Simulation summary

We ran r2SCAN meta-GGA on Au6Pd3Mn2 in C2/m, no. 12 and found that its volume per atom is 16.4 Å^3/atom. When In substituting for Pb in Rb4PbBr6 in R-3c (1 in 4) is calculated with GGA-PBEsol, the total magnetization of the cell is 1 Bohr magnetons and the largest local spin magnetic moment μ_spin is 0.347 Bohr magnetons. When Ti6GeSi2(10-10) surface in P-62m, no. 189 (d_slab = 5.9 Å) is calculated with HSE06 hybrid DFT, the electronic DOS in a window of about ±0.2 eV centered on the Fermi energy is 0.848 states/eV per atom. We ran HSE06 hybrid DFT on a Ga-on-Al substitution (Ga_Al) (next to 2 P and 2 Sb) in AlIn2PSb2 in Cm, no. 8 (1 in every 6 substituted) (remark: doubtful: it includes the strain energy of another functional's geometry) and found that its substitutional energy is 0.30 eV. When cubic BaFeO3 in Pm-3m is calculated with DFT-LDA, the electronic DOS in a window of about ±0.4 eV centered on the Fermi energy is 0.302 states/eV per atom, the spin polarisation near the Fermi level is -26.78 % and the largest local spin magnetic moment μ_spin is 2.745 Bohr magnetons. When CoRh3Ti4 in P4/mmm, no. 123 is calculated with GGA-PBEsol, the electronic DOS in a window of about ±0.4 eV centered on the Fermi energy is 1.114 states/eV per atom and the largest local spin magnetic moment μ_spin is 0.760 Bohr magnetons. When LuGdO3(001) surface in Pnma, no. 62 (d_slab = 5.6 Å) is calculated with HISS, the theoretical VBM–CBM gap is 4.82 eV. When a Pb-on-Ag substitution (Pb_Ag) (site 1 of 3) in ordered Ag3Ta0.5Nb0.5Te4 in P-4m2, no. 115 (1 in every 12 substituted) is calculated with DFT-LDA (remark: doubtful), the total magnetization of the cell is 0.315 Bohr magnetons and the largest local spin magnetic moment μ_spin is 0.097 Bohr magnetons. We ran DFT-LDA on a neutral Sc interstitial (Sc_i) in Zr4ScSe8 in R-3m, no. 166 (26-atom host supercell) and found that its electronic DOS in a window of about ±0.4 eV centered on the Fermi energy is 0.489 states/eV per atom. When BiSn2AgNi3(010) surface in Cm, no. 8 (d_slab = 6.3 Å) is calculated with HSE06 hybrid DFT, the work function φ is 4.39 eV. When ordered Hf0.25Zr0.5Ti0.25N(010) surface in C2/m, no. 12 (d_slab = 4.7 Å) is calculated with HSE06 hybrid DFT (remark: doubtful: it includes the strain energy of another functional's geometry), the E_surf is 2.92 J/m². We ran DFT-LDA on Ag5In3 in Amm2, no. 38 and found that its electronic DOS in a window of about ±0.4 eV centered on the Fermi energy is 0.254 states/eV per atom and its mixing enthalpy (reference states: Ag and In, both in space group P63/mmc) is -62.09 meV/atom. When a neutral Ta vacancy (Vac_Ta) (16-fold site) in VTa12 in R-3m, no. 166 (52-atom host supercell) is calculated with r²SCAN+D3(BJ)-ATM, the electronic DOS in a window of about ±0.4 eV centered on the Fermi energy is 0.939 states/eV per atom. When Y2RhSn in P21/m is calculated with SevenNet-0 (machine-learned potential) (remark: doubtful: it relaxed to a cell whose proportions differ from the given one's by over 8%), the volume per atom is 25.3 Å^3/atom. When the (001) surface of WP4 in C2/c (8.1 Å film) is calculated with rMS-RPBEl, the work function φ is 4.83 eV. We ran mTASK on Ir3La8(0001) surface in R-3, no. 148 (d_slab = 12.2 Å) and found that its electronic DOS in a window of about ±0.2 eV centered on the Fermi energy is 0.961 states/eV per atom. We ran MN12-SX on a Hf-on-Ta substitution (Hf_Ta) in Ru2TaMg in Fm-3m, no. 225 (25% Hf doping) and found that its electronic DOS in a window of about ±0.4 eV centered on the Fermi energy is 0.532 states/eV per atom. We ran r2SCAN meta-GGA on ordered Ga0.5Al0.5P0.25Sb0.75(010) surface in Cm, no. 8 (d_slab = 10.5 Å) and found that its valence band maximum below the vacuum level is 5.04 eV. We ran HSE12 on a neutral In vacancy (V_In) (site 2 of 3) in In7Rh5 in I4mm, no. 107 (36-atom host supercell) and found that its electronic DOS in a window of about ±0.4 eV centered on the Fermi energy is 0.387 states/eV per atom. When a neutral O vacancy (V_O) (next to 1 Sc and 1 Ta) in Ta2ScK3O9 in P-3m1, no. 164 (30-atom host supercell) is calculated with GGA-PBEsol, the electronic DOS in a window of about ±0.4 eV centered on the Fermi energy is 0.379 states/eV per atom. When Cd2OS(110) surface in Cmc21, no. 36 (d_slab = 7.0 Å) is calculated with r²SCAN+SOC (remark: doubtful: the cells may differ in a second way, such as a distortion that only some of them made, so their differences needn't come from the stated change), the valence band maximum below the vacuum level is 6.13 eV. We ran r2SCAN meta-GGA on IrMgRbCl6 in P312, no. 149 (remark: doubtful) and found that its orientationally averaged effective hole mass (harmonic average) is 3.565 mₑ. When a neutral vanadium vacancy (Vac_V) in Mo7V2 in P-3m1, no. 164 (molybdenum-rich, 36 atoms/cell) is calculated with r2SCAN meta-GGA, the E_form is 3.47 eV. When an Y-on-Sc substitution (Y_Sc) in double perovskite OsScCa2O6 (1 in every 4 substituted) is calculated with r2SCAN meta-GGA (remark: not the ground state; doubtful: differences from other cells or methods may come from unequal k-meshes, smearings or other settings), the largest local spin magnetic moment μ_spin is 1.374 Bohr magnetons. We ran r2SCAN meta-GGA on Ni2Co4Ir(11-20) surface in R3m, no. 160 (d_slab = 6.3 Å) and found that its mean distance to the closest neighbouring atom is 2.370 Å, its vertical distance between the film's topmost and bottommost nuclei is 5.170 Å and its shortest interatomic distance is 2.308 Å. When a neutral Ga vacancy (V_Ga) (site 1 of 2) in Al3Ga4As7 in C2, no. 5 (28-atom host supercell, chemical potentials taken from the elemental phases) is calculated with GGA-PBEsol, the E_form is 3.48 eV. We ran PBEsol+D3(BJ) on GaAu3Mg4 in P4/mmm, no. 123 (remark: doubtful: it includes the strain energy of another functional's geometry) and found that its E_form is -0.50 eV/atom. We ran PET-OMAD-S (machine-learned potential) on SnZrS4 in P21, no. 4 and found that its E_form is -0.89 eV/atom. When Hf3Zr3RhSb2 in P31m is calculated with r2SCAN meta-GGA, the electronic DOS in a window of about ±0.4 eV centered on the Fermi energy is 0.683 states/eV per atom. We ran HSE06 hybrid DFT on AlIn2 in C2/c, no. 15 and found that its theoretical VBM–CBM gap is 0.00 eV. We ran GGA-PBEsol on In6Mg5Sr in Cmmm, no. 65 and found that its theoretical VBM–CBM gap is 0.00 eV. We ran HSE06 hybrid DFT on Ga3AgBa(100) surface in I4mm, no. 107 (d_slab = 4.5 Å) and found that its work function φ is 3.49 eV.